| compound | space group | case | functional | remark | typical nearest-neighbor distance d(Lu–Lu) [Å] | typical nearest-neighbor distance from Lu to Al [Å] | typical nearest-neighbor distance d(Al–Al) [Å] |
|---|---|---|---|---|---|---|---|
| Al3 Lu1 | Pm-3m | chemical (antisite) disorder, degree of long-range order η = 0.00, 1 for perfect order, 0 for a random alloy | DFT (PBEsol) | the lattice partly rebuilt itself on relaxing; a cell changed shape, which a film might not allow | 3.38 | 2.90 | 2.64 |
| Al2 Lu1 | Fd-3m | randomly located lutetium vacancy defects (V_Lu), 5.9 defects per 100 lattice sites, i.e. 18% of the Lu sublattice | DFT (PBEsol) | - | 3.34 | 3.12 | 2.68 |